Compound	Case	Method	Remark	Distance from Co to its nearest neighbor [angstrom]
amorphous GeS2 with one added Co atom	charge state q = +1, lowest-energy site per supercell, averaged over supercells	r2SCAN	this method missed its lab check; a learned potential made the glass; the guest binds to a flaw of the glass in some cells; charge or spin leaves the guest in some cells	2.29